Simulation summary

ordered Hf0.25Ti0.75C (space group Pm-3m, cubic) was studied in r2SCAN meta-GGA, where its cell volume per atom equals 10.8 Å^3/atom.
Cu3S2Te2V (space group Cmm2, orthorhombic) was studied in r2SCAN+rVV10, where its cell volume per atom equals 21.9 Å^3/atom.
Within r2SCAN+U, MnV2O5 (space group Cmcm) is found to have a cell volume per atom of 13.2 Å^3/atom.
Cu2MgSiTe4 (space group I-4, tetragonal) was studied in HSE06 hybrid DFT, where its cell volume per atom equals 28.1 Å^3/atom.